Calculated properties

formula, symmetry, system, theory, result
rhombohedral ordered In0.5Al0.5P0.5As0.5, "R3m, no. 160", -, HSE, calculated band-gap energy 2.05 eV
tetragonal Ca-La-Ru-Sn compound CaLaRu2Sn2, "P4mm, no. 99", "(001) biaxial strain, ε∥ = +4.5%, ε⊥ = 0", HSE, density of states within about 0.2 eV of the Fermi energy 0.432 states/eV per atom; energy relative to the unstrained structure 59.84 meV atom⁻¹; average in-plane stress (tensile positive) 7.999 GPa
orthorhombic Hf-Mo-In compound Hf2MoIn, "Cmmm, no. 65", -, HSE, cell volume per atom 20.1 Å^3/atom
InAl4Sb5, I-4m2, -, r²SCAN, cell volume per atom 30.5 Å^3/atom
cubic Mg-Co-In compound MgCo2In, "Fm-3m, no. 225", -, LDA, second-order elastic constant C44 111.7 GPa; polycrystalline Poisson's ratio ν (Hill average) 0.270; polycrystalline longitudinal sound velocity 5.673 km/s; shear sound speed (polycrystalline) 3.186 km/s; Debye temperature from elastic wave velocities 445.2 K
Ta7NbPt2, Amm2, -, GGA-PBEsol, ΔEf -0.22 eV per atom
trigonal cesium tin lead antimonide (Cs4SnPb3Sb4), "P3m1, no. 156", -, GGA-PBEsol, ΔEf -0.33 eV per atom
W5TiAl2, P-4m2, -, r²SCAN, phonon-induced electrical resistivity parallel to the basal plane at 300 K 96.43 μΩ cm; c-axis resistivity due to electron-phonon scattering at 300 K 54.13 μΩ cm; dimensionless electron–phonon coupling λel-ph 0.530; electron MFP at 300 K 3.513 nm